{"formula": "WCl4", "sg": "C2/m", "xc": "rev-vdW-DF2", "volume [Å³ per atom]": 23.1}
{"formula": "NiWO4", "sg": "P2/c", "xc": "r2SCAN+U with independent particles and r2SCAN+U's gap, where absorption reaches 1 per μm", "remark": "by direct transitions alone, 0.19 eV above the indirect gap", "photon energy at which absorption reaches 1 per μm [eV]": 3.34}
{"formula": "Sr2Sb(101) surface", "sg": "I4/mmm", "xc": "r2SCAN+rVV10", "work function [eV]": 2.41}
{"formula": "NbPd5Ag2", "sg": "I4/mmm", "xc": "r2SCAN", "bulk modulus [GPa]": 163}
{"formula": "scandium phosphate (ScPO4)", "sg": "Cmcm", "xc": "HSE06", "lattice thermal conductivity in its best direction at 300 K by the Boltzmann equation in HSE06 [W/(m K)]": 11.47}
{"formula": "TiWCu(001) surface", "sg": "P4/nmm", "xc": "r2SCAN", "surface energy [J/m²]": 2.14}
{"formula": "Na10CaSn12", "sg": "I-43m", "xc": "Boltzmann equation in r2SCAN+rVV10", "mean width of the phonons, as a share of their frequency, at 300 K by the Boltzmann equation in r2SCAN [%]": 5.01}
{"formula": "Nb3Re2C(310) surface", "sg": "P4132", "xc": "r2SCAN", "work function [eV]": 4.17}
{"formula": "La7Ir5", "sg": "C2/m", "xc": "r2SCAN, from the optical spectrum", "plasma energy of the free electrons [eV]": 2.88}
{"formula": "Hg2SiTe4", "sg": "I-4", "xc": "r2SCAN+rVV10", "density [g/cm³]": 6.96, "energy above competing phases [meV/atom]": -20, "cohesive energy [eV/atom]": 2.48}
{"formula": "Nb5Bi", "sg": "Cmmm", "xc": "r2SCAN", "shear modulus [GPa]": 36, "Young's modulus [GPa]": 102}
{"formula": "Ni34Re3O40", "sg": "I4/mmm", "xc": "r2SCAN+U", "bulk modulus [GPa]": 188}